Q: What does PBEsol+U+SOC give for RhGdP (space group I41md)?
A: The total magnetic moment per atom is 2.37 μB/atom.